Relaxed structures from a DFT study of the reaction Ga-O-H* + Sn(NMe2)4 → Ga-O-Sn(NMe2)3* + HNMe2 (next cycle's ligand exchange; following O-H* + GaMe3 → O-GaMe2* + CH4 and then O-GaMe2* + H2O → O-GaMe(OH)* + CH4 and then O-GaMe(OH)* + H2O → O-Ga(OH)2* + CH4; the grafted Ga is bonded to one O and one OH of the surface) on α-cristobalite SiO2(101) with 4.9 single silanols per nm²

They can include metastable forms, forms that only their symmetry keeps from distorting, and reference structures, such as a clean host or a free molecule. Many lattices were held, and may come from another functional. Learned potentials proposed many of the starting structures, and made any amorphous part.

A slab (8 C, 1 Ga, 41 H, 4 N, 66 O, 32 Si and 1 Sn atoms), relaxed in r2SCAN+rVV10 with the first 40 atoms held:
153
Lattice="12.8567 0 0 -2.0524 12.6918 0 0 0 27.5" pbc="T T F"
H 7.08 2.814 6
H 3.353 5.987 6
H -0.375 9.16 6
H 8.755 12.333 6
H 1.73 0.184 6.474
H 10.859 3.357 6.474
H 7.132 6.53 6.474
H 3.405 9.703 6.474
O 5.86 1.102 7.332
O 2.133 4.275 7.332
O 11.262 7.448 7.332
O 7.535 10.621 7.332
Si 6.589 2.542 7.355
Si 2.862 5.715 7.355
Si -0.866 8.888 7.355
Si 8.264 12.061 7.355
Si 2.254 0.294 7.843
O 9.266 0.518 7.774
Si 11.383 3.467 7.843
O 5.539 3.691 7.774
Si 7.656 6.64 7.843
O 1.812 6.864 7.774
Si 3.929 9.813 7.843
O 10.942 10.037 7.774
O 0 2.816 7.898
O 9.129 5.989 7.898
O 5.402 9.162 7.898
O 1.675 12.335 7.898
Si 5.232 0.017 8.345
O 2.383 1.84 8.29
Si 1.505 3.19 8.345
O 11.512 5.013 8.29
Si 10.634 6.363 8.345
O 7.785 8.186 8.29
Si 6.907 9.536 8.345
O 4.058 11.358 8.29
O 7.806 2.577 8.414
O 4.078 5.75 8.414
O 0.351 8.923 8.414
O 9.48 12.096 8.414
Si 1.648 8.067 8.836
Si 10.778 11.238 8.842
Si 9.107 1.718 8.854
O 10.409 2.675 8.867
Si 5.379 4.894 8.859
O 6.683 5.846 8.866
O 2.954 9.018 8.869
O -0.774 12.192 8.867
O 5.283 0.639 9.836
O 1.506 3.826 9.834
O 10.662 6.996 9.828
O 6.954 10.161 9.835
O 1.411 7.459 10.308
O 10.554 10.634 10.32
O 8.929 1.133 10.351
O 5.192 4.349 10.373
O 9.265 5.289 11.249
O 5.575 8.441 11.242
Si 4.651 0.37 11.294
O 0.134 2.136 11.288
Si 0.892 3.564 11.304
Si 10.028 6.717 11.282
Si 6.337 9.869 11.295
O 1.794 11.662 11.252
O 8.995 7.904 11.649
O 3.643 1.578 11.652
O -0.124 4.75 11.714
O 5.301 11.054 11.665
Si 1.974 7.666 11.801
Si -1.732 10.82 11.818
Si 9.446 1.312 11.877
Si 5.698 4.526 11.906
O 3.433 6.994 11.947
O -0.267 10.155 11.948
O 10.918 0.683 12.085
O 7.171 3.899 12.101
O 2.143 9.221 12.193
O -1.587 12.379 12.205
O 9.55 2.873 12.279
Si 1.255 10.573 12.327
O 5.815 0.363 12.421
Si 12.462 1.049 12.375
O 2.092 3.578 12.391
Si 8.718 4.252 12.376
O 5.802 6.075 12.361
O 11.194 6.734 12.398
Si 4.936 7.443 12.352
O 7.5 9.885 12.421
O 8.409 0.52 12.835
Si 3.403 2.717 12.773
Si -0.322 5.928 12.814
O 0.945 6.945 12.815
Si 8.844 9.051 12.787
O 10.107 10.062 12.82
Si 5.092 12.207 12.783
O 4.673 3.715 12.864
O 5.011 8.19 13.786
O 1.391 11.159 13.81
O -0.229 1.628 13.882
O 8.884 4.925 13.852
H 0.676 1.804 14.173
O 3.043 2.047 14.216
H 9.784 4.967 14.202
O 4.833 11.522 14.245
O -0.525 5.38 14.316
H 8.323 7.545 14.336
H 4.183 8.389 14.285
O 8.762 8.4 14.271
H -0.077 8.529 14.394
H 5.281 10.676 14.371
H 3.491 1.229 14.462
H 2.492 4.886 14.572
H 2.828 6.618 14.565
H -1.031 9.984 14.731
H 0.189 5.665 14.97
C 2.661 5.761 15.208
C -0.572 9.102 15.182
O 2.95 8.844 15.393
Ga 1.965 10.456 15.373
H -1.369 8.493 15.621
H 3.568 5.576 15.802
N 1.472 5.963 16.044
H 1.009 3.927 16.213
H 3.518 8.83 16.189
N 0.414 9.522 16.213
H 3.396 12.071 16.17
O 2.575 11.705 16.52
H -0.718 11.204 16.792
C 1.258 4.766 16.876
H 11.499 6.328 16.868
Sn 1.32 7.744 17.087
C -0.276 10.315 17.251
H 2.158 4.486 17.442
H 0.438 4.916 17.576
H -1.074 9.728 17.716
C 11.408 6.734 17.881
H 10.63 7.518 17.858
H 0.433 10.638 18.017
N 3.01 8.207 18.165
H 3.532 6.166 18.284
N -0.174 7.217 18.371
H 2.748 10.295 18.364
H 11.029 5.926 18.526
C 3.53 7.064 18.908
C 3.071 9.433 18.954
H 4.569 7.265 19.201
H 4.116 9.615 19.241
C -0.249 7.74 19.715
H 2.964 6.842 19.828
H -0.949 8.589 19.815
H 2.484 9.389 19.886
H 0.733 8.077 20.057
H -0.59 6.959 20.413

A slab (8 C, 1 Ga, 41 H, 4 N, 66 O, 32 Si and 1 Sn atoms), relaxed in r2SCAN+rVV10 with the first 40 atoms held:
153
Lattice="12.8567 0 0 -2.0524 12.6918 0 0 0 27.5" pbc="T T F"
H 7.08 2.814 6
H 3.353 5.987 6
H -0.375 9.16 6
H 8.755 12.333 6
H 1.73 0.184 6.474
H 10.859 3.357 6.474
H 7.132 6.53 6.474
H 3.405 9.703 6.474
O 5.86 1.102 7.332
O 2.133 4.275 7.332
O 11.262 7.448 7.332
O 7.535 10.621 7.332
Si 6.589 2.542 7.355
Si 2.862 5.715 7.355
Si -0.866 8.888 7.355
Si 8.264 12.061 7.355
Si 2.254 0.294 7.843
O 9.266 0.518 7.774
Si 11.383 3.467 7.843
O 5.539 3.691 7.774
Si 7.656 6.64 7.843
O 1.812 6.864 7.774
Si 3.929 9.813 7.843
O 10.942 10.037 7.774
O 0 2.816 7.898
O 9.129 5.989 7.898
O 5.402 9.162 7.898
O 1.675 12.335 7.898
Si 5.232 0.017 8.345
O 2.383 1.84 8.29
Si 1.505 3.19 8.345
O 11.512 5.013 8.29
Si 10.634 6.363 8.345
O 7.785 8.186 8.29
Si 6.907 9.536 8.345
O 4.058 11.358 8.29
O 7.806 2.577 8.414
O 4.078 5.75 8.414
O 0.351 8.923 8.414
O 9.48 12.096 8.414
Si 1.646 8.069 8.83
Si 10.772 11.235 8.843
Si 9.109 1.719 8.853
O 10.409 2.678 8.866
Si 5.377 4.891 8.857
O 6.681 5.846 8.868
O 2.957 9.012 8.87
O -0.775 12.184 8.868
O 5.303 0.653 9.831
O 1.514 3.808 9.847
O 10.708 6.988 9.829
O 6.937 10.154 9.844
O 1.387 7.455 10.295
O 10.492 10.621 10.307
O 8.951 1.14 10.352
O 5.185 4.32 10.36
O 1.897 11.555 11.13
O 9.367 5.208 11.208
Si 4.703 0.286 11.286
O 0.242 2.034 11.287
Si 0.975 3.474 11.336
Si 10.112 6.644 11.281
O 5.678 8.377 11.277
Si 6.412 9.823 11.335
O 3.663 1.438 11.726
O 9.049 7.786 11.679
O -0.231 10.058 11.713
O -0.064 4.618 11.826
O 3.491 6.959 11.789
Si 2.024 7.628 11.758
Si -1.699 10.727 11.774
O 5.355 10.943 11.818
Si 9.505 1.282 11.87
Si 5.735 4.433 11.88
O 10.978 0.645 12.038
O 7.233 3.845 11.996
O 2.174 9.171 12.201
Si 1.249 10.515 12.195
O -1.551 12.27 12.219
O 9.616 2.834 12.319
Si 8.766 4.202 12.329
Si 4.974 7.346 12.302
O 5.873 0.258 12.402
Si 12.528 0.959 12.367
O 2.192 3.489 12.401
O 5.818 5.974 12.377
O 11.287 6.651 12.392
O 7.627 9.838 12.401
O 8.475 0.498 12.826
Si 3.474 2.6 12.836
Si -0.223 5.871 12.834
O 1.06 6.858 12.797
Si 8.923 8.954 12.796
O 10.224 9.915 12.819
O 4.772 3.577 12.857
Si 5.17 12.174 12.859
O 1.181 11.189 13.632
O 8.872 4.932 13.795
O 4.944 7.957 13.804
O -0.181 1.545 13.873
H 4.333 8.688 14.067
H 0.72 1.664 14.203
H 8.658 7.313 14.239
O 3.125 2.019 14.305
H 9.704 4.793 14.263
O 8.753 8.274 14.264
O -0.38 5.425 14.392
O 5.046 11.691 14.399
H 3.214 6.14 14.464
H 0.407 8.529 14.56
H 4.576 10.863 14.635
H 3.616 1.285 14.729
H 2.137 4.833 14.949
H 0.217 5.929 14.97
H -0.833 9.667 15.12
O 3.435 9.681 15.183
Ga 2.006 10.91 15.203
C 2.792 5.626 15.33
C -0.062 8.96 15.447
H 5.126 7.163 15.629
H 5.362 0.043 15.758
H 3.605 5.12 15.873
H 5.902 9.369 15.857
O 2.364 12.568 15.873
H -0.549 8.15 16.004
N 2.005 6.551 16.148
N 0.948 9.632 16.29
N 5.023 7.579 16.558
H 7.046 8.222 16.572
Sn 2.846 8.394 16.598
C 6.041 8.647 16.658
H 0.762 5.039 16.911
H -0.489 10.873 17.227
C 1.391 5.861 17.282
H 4.493 5.781 17.538
H 6.235 6.137 17.537
C 0.308 10.17 17.497
C 5.235 6.576 17.614
H 5.936 9.138 17.626
H 0.746 6.544 17.845
H 4.123 10.789 17.768
H 2.115 5.412 17.983
H -0.142 9.365 18.092
H 1.036 10.699 18.112
N 3.256 9.011 18.505
H 5.127 7.07 18.581
C 3.689 10.385 18.688
H 2.875 11.065 18.99
H 2.278 7.447 19.52
H 4.459 10.438 19.473
C 2.568 8.491 19.667
H 1.66 9.061 19.932
H 3.232 8.526 20.544

A slab (8 C, 1 Ga, 41 H, 4 N, 66 O, 32 Si and 1 Sn atoms), relaxed in r2SCAN+rVV10 with the first 40 atoms held:
153
Lattice="12.8567 0 0 -2.0524 12.6918 0 0 0 27.5" pbc="T T F"
H 7.08 2.814 6
H 3.353 5.987 6
H -0.375 9.16 6
H 8.755 12.333 6
H 1.73 0.184 6.474
H 10.859 3.357 6.474
H 7.132 6.53 6.474
H 3.405 9.703 6.474
O 5.86 1.102 7.332
O 2.133 4.275 7.332
O 11.262 7.448 7.332
O 7.535 10.621 7.332
Si 6.589 2.542 7.355
Si 2.862 5.715 7.355
Si -0.866 8.888 7.355
Si 8.264 12.061 7.355
Si 2.254 0.294 7.843
O 9.266 0.518 7.774
Si 11.383 3.467 7.843
O 5.539 3.691 7.774
Si 7.656 6.64 7.843
O 1.812 6.864 7.774
Si 3.929 9.813 7.843
O 10.942 10.037 7.774
O 0 2.816 7.898
O 9.129 5.989 7.898
O 5.402 9.162 7.898
O 1.675 12.335 7.898
Si 5.232 0.017 8.345
O 2.383 1.84 8.29
Si 1.505 3.19 8.345
O 11.512 5.013 8.29
Si 10.634 6.363 8.345
O 7.785 8.186 8.29
Si 6.907 9.536 8.345
O 4.058 11.358 8.29
O 7.806 2.577 8.414
O 4.078 5.75 8.414
O 0.351 8.923 8.414
O 9.48 12.096 8.414
Si 1.642 8.063 8.847
Si 10.772 11.237 8.845
Si 9.11 1.721 8.85
O 10.41 2.679 8.865
Si 5.378 4.894 8.858
O 6.684 5.845 8.866
O 2.955 9.008 8.871
O -0.773 12.184 8.869
O 5.276 0.631 9.842
O 1.581 3.817 9.828
O 10.694 6.999 9.824
O 6.929 10.154 9.843
O 1.367 7.466 10.325
O 10.479 10.659 10.32
O 8.954 1.149 10.352
O 5.189 4.356 10.374
O 0.215 2.045 11.196
O 9.295 5.26 11.199
O 5.568 8.415 11.238
O 1.87 11.56 11.214
Si 4.67 0.302 11.306
Si 0.958 3.481 11.27
Si 10.06 6.686 11.266
Si 6.352 9.836 11.318
O -0.107 4.645 11.627
O 9.023 7.852 11.649
O 3.644 1.483 11.715
Si 1.923 7.611 11.831
O -0.291 10.104 11.776
Si 11.103 10.778 11.805
O 5.322 10.997 11.77
Si 9.477 1.335 11.874
Si 5.688 4.507 11.91
O 3.404 6.974 11.9
O 10.957 0.729 12.091
O 7.18 3.919 12.087
Si 12.519 1.031 12.342
O 9.567 2.892 12.3
Si 4.897 7.421 12.327
O 2.054 9.15 12.294
Si 1.188 10.533 12.279
O -1.594 12.323 12.256
O 5.847 0.297 12.42
O 2.107 3.497 12.405
Si 8.727 4.267 12.351
O 5.754 6.051 12.406
O 11.233 6.671 12.383
O 7.539 9.827 12.413
Si -0.325 5.785 12.749
O 8.447 0.542 12.82
Si 3.424 2.641 12.829
O 0.958 6.776 12.844
Si 8.866 8.987 12.799
O 10.133 9.993 12.831
Si 5.153 12.204 12.836
O 4.694 3.652 12.856
O 1.109 11.208 13.714
O -0.099 1.734 13.801
O 8.899 4.995 13.807
O 4.923 8.141 13.782
H 0.814 1.692 14.129
H 4.232 8.789 14.071
H -0.417 4.125 14.231
H 9.804 5.008 14.153
O -0.65 5.063 14.179
O 3.089 2.044 14.291
H 8.546 7.347 14.251
O 8.748 8.291 14.258
O 5.053 11.706 14.374
H 4.644 10.856 14.633
H 3.694 1.39 14.731
H 3.129 6.173 14.734
O 3.335 9.754 15.235
Ga 2.117 11.19 15.206
H 5.592 0.323 15.337
H 4.553 5.27 15.282
H -0.017 9.194 15.314
O 4.664 0.216 15.587
C 3.721 5.902 15.61
H 1.116 6.446 15.641
H 4.808 7.59 15.559
H -0.85 10.652 15.854
C -0.182 9.845 16.177
H 3.1 5.345 16.312
N 4.238 7.12 16.271
H -0.343 6.946 16.49
C 0.659 6.513 16.628
N 1.097 10.387 16.67
Sn 2.714 8.765 16.887
H 0.518 5.486 16.997
H -0.689 9.27 16.958
H 5.885 6.067 17.083
H 4.324 11.218 17.324
C 5.102 6.76 17.408
N 1.48 7.274 17.561
H 0.201 12.065 17.604
H 5.555 7.659 17.823
C 0.877 11.236 17.848
H 4.496 6.275 18.177
H 1.822 11.656 18.193
C 4.494 10.756 18.3
N 3.751 9.521 18.435
H 5.58 10.592 18.398
H -0.253 7.997 18.593
H 0.428 10.657 18.664
C 0.742 7.559 18.78
H 4.202 11.487 19.071
H 0.579 6.626 19.339
H 1.291 8.243 19.433
C 3.938 8.881 19.715
H 3.429 7.915 19.753
H 5.005 8.698 19.927
H 3.548 9.499 20.541

A slab (8 C, 1 Ga, 41 H, 4 N, 66 O, 32 Si and 1 Sn atoms), relaxed in r2SCAN+rVV10 with the first 40 atoms held:
153
Lattice="12.8567 0 0 -2.0524 12.6918 0 0 0 27.5" pbc="T T F"
H 7.08 2.814 6
H 3.353 5.987 6
H -0.375 9.16 6
H 8.755 12.333 6
H 1.73 0.184 6.474
H 10.859 3.357 6.474
H 7.132 6.53 6.474
H 3.405 9.703 6.474
O 5.86 1.102 7.332
O 2.133 4.275 7.332
O 11.262 7.448 7.332
O 7.535 10.621 7.332
Si 6.589 2.542 7.355
Si 2.862 5.715 7.355
Si -0.866 8.888 7.355
Si 8.264 12.061 7.355
Si 2.254 0.294 7.843
O 9.266 0.518 7.774
Si 11.383 3.467 7.843
O 5.539 3.691 7.774
Si 7.656 6.64 7.843
O 1.812 6.864 7.774
Si 3.929 9.813 7.843
O 10.942 10.037 7.774
O 0 2.816 7.898
O 9.129 5.989 7.898
O 5.402 9.162 7.898
O 1.675 12.335 7.898
Si 5.232 0.017 8.345
O 2.383 1.84 8.29
Si 1.505 3.19 8.345
O 11.512 5.013 8.29
Si 10.634 6.363 8.345
O 7.785 8.186 8.29
Si 6.907 9.536 8.345
O 4.058 11.358 8.29
O 7.806 2.577 8.414
O 4.078 5.75 8.414
O 0.351 8.923 8.414
O 9.48 12.096 8.414
Si 9.108 1.721 8.849
Si 1.651 8.066 8.842
Si 10.776 11.236 8.847
O 10.409 2.677 8.865
Si 5.379 4.892 8.855
O 6.679 5.851 8.866
O 2.955 9.02 8.866
O -0.775 12.19 8.866
O 5.277 0.65 9.832
O 1.499 3.824 9.834
O 10.674 7.013 9.819
O 6.915 10.152 9.841
O 8.935 1.142 10.347
O 1.455 7.452 10.318
O 10.535 10.635 10.324
O 5.205 4.317 10.358
O 9.207 5.342 11.206
O 1.722 11.723 11.231
Si 4.605 0.413 11.278
O 0.126 2.173 11.335
Si 0.879 3.608 11.31
Si 10.005 6.751 11.257
O 5.481 8.539 11.345
Si 6.288 9.943 11.31
O 3.622 1.648 11.613
O 8.974 7.953 11.589
O -0.127 4.816 11.678
O 5.298 11.168 11.659
Si 1.945 7.719 11.832
Si 11.092 10.821 11.83
Si 9.454 1.369 11.864
Si 5.704 4.523 11.886
O -0.3 10.163 11.959
O 10.906 0.713 12.104
O 7.178 3.914 12.125
O 3.397 7.048 12.084
O 2.126 9.289 12.137
O 9.584 2.937 12.227
O -1.623 12.383 12.205
O 5.808 6.094 12.261
Si 1.218 10.622 12.316
O 5.756 0.401 12.424
Si 12.455 1.067 12.401
O 2.085 3.643 12.392
Si 8.728 4.298 12.353
O 11.138 6.753 12.404
Si 4.925 7.437 12.392
O 7.467 9.951 12.423
Si 8.785 9.065 12.749
O 8.384 0.637 12.831
Si 3.387 2.764 12.761
Si -0.356 5.962 12.814
O 0.872 7.029 12.815
O 10.068 10.05 12.829
Si 5.072 12.319 12.777
O 4.67 3.749 12.86
O 8.956 4.985 13.818
O 1.368 11.22 13.787
O -0.24 1.606 13.92
O 5.011 8.014 13.926
H 0.656 1.818 14.213
O 3.029 2.071 14.191
H 9.845 4.895 14.19
O 8.483 8.339 14.179
O -0.547 5.369 14.288
H 8.781 7.424 14.266
H 5.903 8.111 14.286
O 4.859 11.681 14.267
H 3.502 1.27 14.448
H 2.681 6.406 14.463
H -0.485 8.917 14.536
H 5.654 11.349 14.696
H 2.571 4.692 14.866
H 0.194 5.629 14.986
H 3.368 8.447 15.019
H -1.197 10.462 15.035
C 2.584 5.704 15.285
O 2.496 8.709 15.356
C -0.801 9.509 15.401
Ga 1.885 10.491 15.371
H 3.468 5.779 15.936
H 11.253 8.978 15.924
H 3.504 12.03 15.872
N 1.327 5.922 16.011
N 0.339 9.745 16.313
H 0.976 3.89 16.403
H 11.392 6.312 16.379
O 2.756 11.693 16.383
C 1.142 4.816 16.968
Sn 1.159 7.798 16.971
H -0.473 11.517 17.127
C 11.175 6.637 17.401
H 10.278 7.283 17.362
C -0.105 10.544 17.47
H 2.026 4.668 17.604
H 0.279 4.997 17.607
H 3.486 9.809 17.714
H 4.472 8.332 17.88
H 10.889 5.74 17.978
N -0.552 7.313 17.993
H -0.913 10.029 17.997
H 0.73 10.707 18.155
C 3.654 8.923 18.33
N 2.43 8.164 18.513
H 3.419 6.361 19.123
C -0.806 7.744 19.347
H 4.008 9.269 19.311
C 2.617 7.053 19.434
H 11.156 8.39 19.417
H 1.695 6.476 19.541
H 0.043 8.305 19.744
H -0.986 6.885 20.017
H 2.887 7.436 20.429

A slab (8 C, 1 Ga, 41 H, 4 N, 66 O, 32 Si and 1 Sn atoms), relaxed in r2SCAN+rVV10 with the first 40 atoms held:
153
Lattice="12.8567 0 0 -2.0524 12.6918 0 0 0 27.5" pbc="T T F"
H 7.08 2.814 6
H 3.353 5.987 6
H -0.375 9.16 6
H 8.755 12.333 6
H 1.73 0.184 6.474
H 10.859 3.357 6.474
H 7.132 6.53 6.474
H 3.405 9.703 6.474
O 5.86 1.102 7.332
O 2.133 4.275 7.332
O 11.262 7.448 7.332
O 7.535 10.621 7.332
Si 6.589 2.542 7.355
Si 2.862 5.715 7.355
Si -0.866 8.888 7.355
Si 8.264 12.061 7.355
Si 2.254 0.294 7.843
O 9.266 0.518 7.774
Si 11.383 3.467 7.843
O 5.539 3.691 7.774
Si 7.656 6.64 7.843
O 1.812 6.864 7.774
Si 3.929 9.813 7.843
O 10.942 10.037 7.774
O 0 2.816 7.898
O 9.129 5.989 7.898
O 5.402 9.162 7.898
O 1.675 12.335 7.898
Si 5.232 0.017 8.345
O 2.383 1.84 8.29
Si 1.505 3.19 8.345
O 11.512 5.013 8.29
Si 10.634 6.363 8.345
O 7.785 8.186 8.29
Si 6.907 9.536 8.345
O 4.058 11.358 8.29
O 7.806 2.577 8.414
O 4.078 5.75 8.414
O 0.351 8.923 8.414
O 9.48 12.096 8.414
Si 10.776 11.237 8.847
Si 9.108 1.72 8.85
O 10.409 2.676 8.866
Si 5.381 4.892 8.854
O 6.68 5.852 8.866
Si 1.648 8.063 8.85
O 2.954 9.017 8.867
O -0.775 12.189 8.867
O 5.282 0.646 9.831
O 1.487 3.82 9.838
O 10.677 7.034 9.804
O 6.925 10.179 9.831
O 8.927 1.142 10.347
O 1.446 7.457 10.335
O 10.529 10.639 10.324
O 5.22 4.314 10.357
O 9.292 5.31 11.201
Si 10.037 6.748 11.246
O 1.756 11.684 11.227
Si 4.614 0.391 11.275
Si 0.897 3.586 11.326
O 5.521 8.504 11.258
Si 6.295 9.929 11.291
O 0.158 2.144 11.354
O 3.613 1.611 11.608
O 8.966 7.911 11.591
O -0.127 4.77 11.729
O 5.283 11.122 11.682
Si 11.09 10.806 11.831
Si 9.455 1.343 11.866
Si 5.729 4.507 11.885
Si 1.957 7.689 11.852
O -0.296 10.159 11.943
O 10.911 0.688 12.08
O 7.217 3.931 12.118
O 3.43 7.056 12.058
O 2.103 9.255 12.194
O -1.627 12.36 12.239
O 9.592 2.905 12.25
O 5.819 6.077 12.272
Si 4.963 7.439 12.341
Si 1.219 10.61 12.322
O 5.768 0.393 12.415
Si 12.452 1.047 12.413
O 2.12 3.635 12.389
Si 8.771 4.289 12.353
O 11.206 6.812 12.352
O 7.47 9.924 12.409
Si 8.784 9.035 12.741
O 8.396 0.59 12.83
Si 3.408 2.733 12.759
O 4.711 3.696 12.844
Si -0.356 5.947 12.829
O 10.072 10.012 12.82
Si 5.068 12.291 12.787
O 0.934 6.943 12.86
O 9.018 4.999 13.805
O 5.1 8.1 13.84
O 1.361 11.232 13.787
O 12.572 1.595 13.932
H 9.934 4.96 14.13
H 0.596 1.837 14.247
O 3.059 2.029 14.184
H 8.721 7.372 14.229
H 6.003 8.169 14.183
O 8.471 8.305 14.169
H -0.107 8.683 14.247
O -0.69 5.351 14.278
O 4.815 11.677 14.28
H 3.44 1.162 14.375
H 3.692 5.875 14.422
H 5.587 11.317 14.727
H 2.137 5.144 14.831
H -0.986 10.137 14.752
H 3.63 8.611 14.868
C -0.572 9.185 15.098
C 3.138 5.358 15.22
H -0.375 5.801 15.164
O 2.786 8.837 15.302
H 3.643 4.397 15.393
H 11.45 8.57 15.443
Ga 1.89 10.483 15.363
H 3.306 12.154 16.05
H 5.01 7.009 16.209
N 0.425 9.423 16.165
N 3.077 6.109 16.458
O 2.541 11.742 16.469
N 0.03 6.204 16.642
H 1.286 4.487 16.68
Sn 1.66 7.574 16.718
H -0.459 4.163 16.755
C 4.404 6.443 16.938
H -0.653 11.071 16.927
C 0.343 4.834 17.092
H 10.84 5.961 17.068
H 11.383 7.642 17.064
H 4.956 5.519 17.163
C 11.67 6.63 17.337
C -0.212 10.135 17.292
H -1.007 9.537 17.747
H 4.346 7.028 17.859
H 0.524 10.367 18.059
H 0.403 4.763 18.186
H 2.809 10.083 18.152
H 11.781 6.594 18.431
N 1.95 8.206 18.633
C 2.839 9.314 18.929
H 3.893 9.001 19.047
H 1.351 6.341 19.408
C 2.031 7.165 19.64
H 3.043 6.737 19.754
H 2.54 9.79 19.876
H 1.738 7.571 20.619

A slab (8 C, 1 Ga, 41 H, 4 N, 66 O, 32 Si and 1 Sn atoms), relaxed in r2SCAN+rVV10 with the first 40 atoms held:
153
Lattice="12.8567 0 0 -2.0524 12.6918 0 0 0 27.5" pbc="T T F"
H 7.08 2.814 6
H 3.353 5.987 6
H -0.375 9.16 6
H 8.755 12.333 6
H 1.73 0.184 6.474
H 10.859 3.357 6.474
H 7.132 6.53 6.474
H 3.405 9.703 6.474
O 5.86 1.102 7.332
O 2.133 4.275 7.332
O 11.262 7.448 7.332
O 7.535 10.621 7.332
Si 6.589 2.542 7.355
Si 2.862 5.715 7.355
Si -0.866 8.888 7.355
Si 8.264 12.061 7.355
Si 2.254 0.294 7.843
O 9.266 0.518 7.774
Si 11.383 3.467 7.843
O 5.539 3.691 7.774
Si 7.656 6.64 7.843
O 1.812 6.864 7.774
Si 3.929 9.813 7.843
O 10.942 10.037 7.774
O 0 2.816 7.898
O 9.129 5.989 7.898
O 5.402 9.162 7.898
O 1.675 12.335 7.898
Si 5.232 0.017 8.345
O 2.383 1.84 8.29
Si 1.505 3.19 8.345
O 11.512 5.013 8.29
Si 10.634 6.363 8.345
O 7.785 8.186 8.29
Si 6.907 9.536 8.345
O 4.058 11.358 8.29
O 7.806 2.577 8.414
O 4.078 5.75 8.414
O 0.351 8.923 8.414
O 9.48 12.096 8.414
Si 9.113 1.722 8.843
Si 1.648 8.065 8.848
Si 10.774 11.238 8.847
O 10.409 2.683 8.863
Si 5.377 4.892 8.856
O 6.68 5.848 8.865
O 2.954 9.018 8.87
O -0.771 12.184 8.87
O 1.579 3.843 9.816
O 10.676 7.008 9.825
O 6.895 10.164 9.836
O 5.249 0.595 9.857
O 8.979 1.128 10.335
O 1.426 7.472 10.333
O 10.502 10.667 10.332
O 5.186 4.323 10.357
O 0.247 2.066 11.19
O 9.197 5.357 11.217
Si 0.954 3.52 11.26
Si 10.022 6.744 11.272
O 5.498 8.521 11.338
Si 6.309 9.924 11.32
Si 4.674 0.364 11.351
O 1.862 11.63 11.428
O -0.138 4.661 11.61
O 9.034 7.957 11.647
O 3.655 1.57 11.698
Si 9.526 1.396 11.835
O -0.284 10.118 11.832
Si -1.74 10.805 11.819
O 5.328 11.132 11.753
Si 5.709 4.504 11.882
Si 1.954 7.624 11.852
O 3.429 6.987 12.002
O 10.989 0.763 12.086
O 7.179 3.86 12.061
O 9.64 2.97 12.165
Si 12.549 1.062 12.341
Si 8.71 4.281 12.331
O 5.832 6.067 12.287
O 2.071 9.164 12.314
O -1.565 12.352 12.256
O 5.877 0.43 12.435
O 2.1 3.572 12.395
O 11.196 6.675 12.387
Si 4.943 7.412 12.387
O 7.522 9.94 12.385
Si 1.179 10.522 12.4
Si -0.343 5.806 12.73
O 8.48 0.678 12.816
Si 3.417 2.72 12.818
O 0.93 6.804 12.81
Si 8.832 9.09 12.787
Si 5.193 12.339 12.831
O 4.687 3.727 12.865
O 10.132 10.047 12.857
O -0.064 1.765 13.799
O 8.84 4.898 13.828
O 5.089 7.96 13.911
O 1.033 11.03 13.911
H 0.86 1.758 14.102
H 9.729 5.115 14.136
H -0.414 4.163 14.233
O -0.612 5.109 14.184
H 4.564 8.741 14.179
O 3.06 2.09 14.264
O 8.637 8.444 14.264
H 7.796 7.994 14.409
O 5.144 11.86 14.371
H -0.934 7.853 14.639
H 3.691 1.444 14.683
H 4.767 11 14.653
H -0.494 9.536 14.952
H 5.622 0.435 15.206
H 3.132 6.448 15.153
H 10.697 8.987 15.211
O 3.577 9.966 15.174
Ga 2.24 11.227 15.242
H 1.406 6.806 15.277
C -1.109 8.706 15.308
O 4.695 0.305 15.451
H 3.263 9.152 15.656
C 2.316 6.647 15.858
H -0.633 11.271 16.214
H 2.18 5.754 16.485
H 11.56 6.305 16.538
N 2.648 7.843 16.648
N -0.829 8.383 16.704
H 4.679 7.381 16.782
H 0.254 12.678 16.84
N 1.303 10.85 16.984
C 0.031 11.618 17.005
C 11.317 7.189 17.145
H 10.238 7.367 17.055
C 3.849 7.627 17.455
Sn 0.984 8.754 17.453
H 2.401 12.426 17.877
H 4.121 8.536 17.998
H 3.147 10.828 18.041
H -0.474 11.512 17.971
C 2.195 11.368 18.056
H 3.742 6.8 18.173
H 11.541 6.969 18.193
H 1.727 11.246 19.04
H -1.222 9.27 19.329
N 0.776 8.622 19.457
H 2.754 8.072 19.913
C -0.406 9.219 20.054
C 1.888 8.542 20.38
H -0.22 10.237 20.438
H 2.2 9.529 20.763
H -0.747 8.609 20.904
H 1.61 7.931 21.251
